DFT results

formula; space group; method; result
V4C3; R-3m; r²SCAN; "imaginary part of the interband dielectric function at 0.5 eV 58; imaginary part of the interband dielectric function at 0.75 eV 52; imaginary part of the interband dielectric function at 1 eV 53; imaginary part of the interband dielectric function at 1.25 eV 47; imaginary part of the interband dielectric function at 1.5 eV 46; imaginary part of the interband dielectric function at 2 eV 24"
ZrAg5; C2/m, monoclinic; r²SCAN; "imaginary part of the interband dielectric function at 0.5 eV 61; imaginary part of the interband dielectric function at 0.75 eV 49; imaginary part of the interband dielectric function at 1 eV 37; imaginary part of the interband dielectric function at 1.25 eV 28; imaginary part of the interband dielectric function at 1.5 eV 23; imaginary part of the interband dielectric function at 2 eV 16"
Ti2AlSn; I-4m2, tetragonal; r²SCAN; "imaginary part of the interband dielectric function at 0.5 eV 24; imaginary part of the interband dielectric function at 0.75 eV 26; imaginary part of the interband dielectric function at 1 eV 29; imaginary part of the interband dielectric function at 1.25 eV 29; imaginary part of the interband dielectric function at 1.5 eV 27; imaginary part of the interband dielectric function at 2 eV 20"
CaF2-type CoSi2; -; r²SCAN; "imaginary part of the interband dielectric function at 0.5 eV 33; imaginary part of the interband dielectric function at 0.75 eV 25; imaginary part of the interband dielectric function at 1 eV 7.6; imaginary part of the interband dielectric function at 1.25 eV 3.9; imaginary part of the interband dielectric function at 1.5 eV 3.0; imaginary part of the interband dielectric function at 2 eV 3.4"
PdPtCu; I4mm, tetragonal; r²SCAN; "imaginary part of the interband dielectric function at 0.5 eV 93; imaginary part of the interband dielectric function at 0.75 eV 60; imaginary part of the interband dielectric function at 1 eV 46; imaginary part of the interband dielectric function at 1.25 eV 33; imaginary part of the interband dielectric function at 1.5 eV 24; imaginary part of the interband dielectric function at 2 eV 18"
CaMg7Ni5; Imm2, orthorhombic; r²SCAN; "imaginary part of the interband dielectric function at 3 eV 13; imaginary part of the interband dielectric function at 5 eV 3.5"
LaAuSi; P63/mmc, hexagonal; r²SCAN; "imaginary part of the interband dielectric function at 0.5 eV 19; imaginary part of the interband dielectric function at 0.75 eV 20; imaginary part of the interband dielectric function at 1 eV 40; imaginary part of the interband dielectric function at 1.25 eV 30; imaginary part of the interband dielectric function at 1.5 eV 23; imaginary part of the interband dielectric function at 2 eV 11"
Ni5Ir2Ga; Fmmm; r²SCAN; "imaginary part of the interband dielectric function at 0.5 eV 108; imaginary part of the interband dielectric function at 0.75 eV 85; imaginary part of the interband dielectric function at 1 eV 62; imaginary part of the interband dielectric function at 1.25 eV 46; imaginary part of the interband dielectric function at 1.5 eV 37; imaginary part of the interband dielectric function at 2 eV 26"
Rb3Be2F8; R-3m, rhombohedral; r²SCAN; "imaginary part of the interband dielectric function at 0.5 eV 1.5; imaginary part of the interband dielectric function at 0.75 eV 1.1; imaginary part of the interband dielectric function at 1 eV 0.91; imaginary part of the interband dielectric function at 1.25 eV 0.68; imaginary part of the interband dielectric function at 1.5 eV 0.02; imaginary part of the interband dielectric function at 2 eV 0.38"
LaYAuZn; F-43m; r²SCAN; "imaginary part of the interband dielectric function at 3 eV 7.4; imaginary part of the interband dielectric function at 5 eV 7.4"
TiRhAs; Pnma, orthorhombic; r²SCAN; "imaginary part of the interband dielectric function at 0.5 eV 41; imaginary part of the interband dielectric function at 0.75 eV 33; imaginary part of the interband dielectric function at 1 eV 39; imaginary part of the interband dielectric function at 1.25 eV 43; imaginary part of the interband dielectric function at 1.5 eV 31; imaginary part of the interband dielectric function at 2 eV 26"
CeCuAsH; P-3m1, trigonal; r²SCAN; "imaginary part of the interband dielectric function at 0.5 eV 4.3; imaginary part of the interband dielectric function at 0.75 eV 7.8; imaginary part of the interband dielectric function at 1 eV 9.1; imaginary part of the interband dielectric function at 1.25 eV 8.7; imaginary part of the interband dielectric function at 1.5 eV 10; imaginary part of the interband dielectric function at 2 eV 18"
SrZn11; I41/amd, tetragonal; r²SCAN; "imaginary part of the interband dielectric function at 3 eV 14; imaginary part of the interband dielectric function at 5 eV 3.3"
HfPt6In; P4/mmm; r²SCAN; "imaginary part of the interband dielectric function at 3 eV 21; imaginary part of the interband dielectric function at 5 eV 9.2"
Yb; P63/mmc, hexagonal; r²SCAN; "imaginary part of the interband dielectric function at 0.5 eV 70; imaginary part of the interband dielectric function at 0.75 eV 42; imaginary part of the interband dielectric function at 1 eV 30; imaginary part of the interband dielectric function at 1.25 eV 22; imaginary part of the interband dielectric function at 1.5 eV 20; imaginary part of the interband dielectric function at 2 eV 18"
SrLaRh2In4; Amm2; r²SCAN; "imaginary part of the interband dielectric function at 0.5 eV 45; imaginary part of the interband dielectric function at 0.75 eV 36; imaginary part of the interband dielectric function at 1 eV 28; imaginary part of the interband dielectric function at 1.25 eV 25; imaginary part of the interband dielectric function at 1.5 eV 17; imaginary part of the interband dielectric function at 2 eV 15"
ZnGaAl5; P4/mmm, tetragonal; r²SCAN; "imaginary part of the interband dielectric function at 3 eV 10; imaginary part of the interband dielectric function at 5 eV 1.8"
TaSeBr; C2/m, monoclinic; r2SCAN+rVV10; "imaginary part of the interband dielectric function at 3 eV 2.6; imaginary part of the interband dielectric function at 5 eV 6.3"
SrGa2H2; P-3m1, trigonal; r²SCAN; "imaginary part of the interband dielectric function at 0.5 eV 3.0; imaginary part of the interband dielectric function at 0.75 eV 0.51; imaginary part of the interband dielectric function at 1 eV 3.8; imaginary part of the interband dielectric function at 1.25 eV 7.0; imaginary part of the interband dielectric function at 1.5 eV 13; imaginary part of the interband dielectric function at 2 eV 12"
Ca2AgSn5; I-42m, tetragonal; r²SCAN; "imaginary part of the interband dielectric function at 3 eV 9.6; imaginary part of the interband dielectric function at 5 eV 5.2"
La5Pt4Au; Immm; r²SCAN; "imaginary part of the interband dielectric function at 3 eV 7.7; imaginary part of the interband dielectric function at 5 eV 5.7"
Y3IrAu2Zn3; P-62m, hexagonal; r²SCAN; "imaginary part of the interband dielectric function at 0.5 eV 93; imaginary part of the interband dielectric function at 0.75 eV 54; imaginary part of the interband dielectric function at 1 eV 37; imaginary part of the interband dielectric function at 1.25 eV 29; imaginary part of the interband dielectric function at 1.5 eV 17; imaginary part of the interband dielectric function at 2 eV 13"
Sc3GaO; Cmcm, orthorhombic; r²SCAN; "imaginary part of the interband dielectric function at 3 eV 9.1; imaginary part of the interband dielectric function at 5 eV 7.2"
La2CuBi4; P-4m2, tetragonal; r2SCAN+rVV10; "imaginary part of the interband dielectric function at 0.5 eV 41; imaginary part of the interband dielectric function at 0.75 eV 31; imaginary part of the interband dielectric function at 1 eV 19; imaginary part of the interband dielectric function at 1.25 eV 11; imaginary part of the interband dielectric function at 1.5 eV 7.9; imaginary part of the interband dielectric function at 2 eV 11"